First-principles data

Sr8Sn3GeP8 in P1, on the lattice of Ba8Sn3GeP8 / r2SCAN (remark: doubtful) / hole effective mass mh* harmonically averaged over directions 1.497 mₑ
tetragonal CaMgSn2Al in I-4m2 / PBEsol / density of electronic states g(E) within roughly 0.2 eV on either side of the Fermi level 0.336 states/eV per atom
trigonal ScGe2SbTe5 in P3m1, biaxial ε∥ = -2%, (0001) plane / HSE06 / calculated band gap 0.6 eV
InAl5N5Sb in Cm / MACE-MPA-0 (machine-learned potential) / G_Hill 30.69 GPa / Hill-averaged Young's modulus 81.62 GPa / Poisson's ratio from the Hill-averaged bulk and shear moduli 0.330 / polycrystalline longitudinal elastic wave velocity vl 5.393 km s⁻¹ / transverse wave speed cT in a polycrystalline solid 2.718 km s⁻¹ / θD^el 370.3 K